{"formula": "Σ3 (111)[1-10] symmetric tilt grain boundary in diamond-cubic C", "xc": "DFT (PBEsol)", "remark": "from thin grains and few k-points, so it can be tenths of an eV off", "highest occupied state energy referenced to the bulk valence-band maximum [eV]": 0.05, "lowest empty level referenced to the bulk CBM [eV]": 0.25}